First-principles data

formula; space group; system; functional; result
Al2Te2Se; #44; -; r2SCAN+rVV10; "density 4.33 g/cm³; formation energy ΔEcp relative to the most competing phases 22 meV atom⁻¹; cohesive energy Ec 3.71 eV per atom"
K2RuCl6; C2/m; -; DFT (r2SCAN); atomic volume 26.1 Å3/atom
sulvanite-type Cu3VTe4; P-43m; -; AMSET without the carriers' screening of phonons (r2SCAN's bands fitted to HSE06's, with spin-orbit coupling); "fraction of electron scattering due to polar phonons in the pure crystal at 600 K 92 %; AMSET n-type PF_best/PF_worst at 600 K and the optimal doping for the best axis 1.0; maximum n-type power factor along the best axis at 600 K (AMSET) 55.4 μW/(cm K²); electrical conductivity at an electron concentration of 10¹⁹ cm⁻³ and 600 K (AMSET) 37 S/cm; electron mobility at n = 10¹⁹ cm⁻³ and 600 K (AMSET) 23 cm² V⁻¹ s⁻¹"
AuSe4S2Br2(-112); #2; -; r2SCAN+rVV10; electron work function 5.23 eV
trigonal yttrium oxide sulfide; -; temperature: 300; DFT (r2SCAN); "lattice contribution to the thermal conductivity at 300 K, maximized over direction (Boltzmann equation, r2SCAN functional) 17.50 W/(m·K); isotope-pure κph at T = 300 K, averaged over directions (BTE, r2SCAN) 15.90 W/(m·K); proportion of heat-carrying phonon scattering due to four-phonon interactions in an r2SCAN BTE calculation at 300 K 3.6 %; mean free path above which phonons carry half of the heat at 300 K (Boltzmann transport, r²SCAN) 56.9 nm; a-axis lattice thermal conductivity at 300 K (r2SCAN, phonon BTE) 17.50 W/(m·K); b-axis lattice thermal conductivity at 300 K from the Boltzmann transport equation with r2SCAN 17.50 W/(m·K)"
AgZnGaS3; #8; -; DFT (r2SCAN); lattice contribution to the thermal conductivity at 300 K, maximized over direction (Boltzmann equation, r2SCAN functional) 3.73 W/(m·K)
ZrTiN2; #123; -; isotropic Eliashberg theory in r2SCAN; isotropic Migdal–Eliashberg critical temperature 17.0 K
RhZn6(010); #65; -; r2SCAN+rVV10; electron work function 3.93 eV
Sr2MnTiO5; Ima2; -; r2SCAN+U; min. optical phonon freq. 100 cm⁻¹
La2TeI2; R-3m; -; rev-vdW-DF2; E_form -1.52 eV per atom
Pt7CdSi2; #139; -; r2SCAN with the coupling to phonons; r2SCAN Sommerfeld coefficient 10.70 mJ/(mol K²)
Sc2Si; #62; -; DFT-PBEsol; atomic volume 18.9 Å3/atom
CsSrSiO3(OH); #4; -; r2SCANh; atomic volume 16.3 Å3/atom
RaLu2O4; #63; -; PBE0; "calculated minimum direct band gap 5.21 eV; calculated energy gap including spin-orbit interaction 5.11 eV; density 9.75 g/cm³; formation energy ΔEcp relative to the most competing phases 83 meV atom⁻¹"
Au3SnP7; #11; -; hybrid DFT (HSE06); calculated energy band gap 0.47 eV
Nb5N4; #87; -; DFT (r2SCAN); compression modulus 303 GPa
CdIn2GeN4; Pmn21; -; DFT (r2SCAN); atomic volume 14.4 Å3/atom
La2OSe2; #14; -; derived from AMSET without the carriers' screening of phonons (r2SCAN's bands fitted to HSE06's, with spin-orbit coupling), and from the phonons' Boltzmann equation (r2SCAN+rVV10); ZT_max (p-type, T = 600 K, κph scaled from 300 K) 0.096
SrO3; #41; -; r2SCANh; static dielectric constant 8.8
Cs3Ag3As2; #166; -; r2SCAN+rVV10; net spin moment 0.00 μB per atom
InAlSeS2; #9; wavelength: 193, thickness: 2000, diameter: 80, bias: 5, gap: HSE06, bands: semilocal; a photodiode's simulation (drift-diffusion, with HSE06's gap and AMSET on r2SCAN's bands); "PD bandwidth 3.84 GHz; quantum efficiency at a wavelength of 193 nm 100 %; bandwidth-efficiency product (BEP) 3.84 GHz; saturation photocurrent density 218.7 A/cm²"
Zn5TeSe4; #82; -; r2SCAN+rVV10; E_form -0.76 eV per atom
GaAlAsP; #160; temperature: 300; DFT (r2SCAN); r2SCAN BTE lattice thermal conductivity along c at 300 K 38.83 W/(m·K)
Ca2AuTaO6; P21/m; -; DFT (r2SCAN); E_form -2.54 eV per atom